DFT results

At the r2SCAN+rVV10 level, Pb₃FeSn₁₂Te₁₆ in R3m shows an average volume per atom of 31.6 Å³/atom.
According to HSE, RbNa₂NbO₄ in I4̄2m has a theoretical min. direct gap of 5.86 eV.
At the r²SCAN level, Li₅Pd₃ in Cmmm shows a total magnetic moment per atom of 0.00 μB/atom.
According to r²SCAN, CeCu6Si2 in P4/mmm has a total magnetic moment per atom of 0.00 μB/atom.